[DFT (PBEsol)] otherwise hydrogen-saturated 2×1 silicon (001) surface, band of the rock of SiH2 bonded to C and Ge (mixed with the rock of CH3 bonded to Si; one mode per cell) at the reacting site after the step SiH3CH3(g) → SiH2CH3* + H* (at the two atoms of one dimer (bare Ge and bare Ge)), simulation cell of 2.4 nm² (remark: the product may have lower forms): harmonic vibrational frequency = 409 cm-1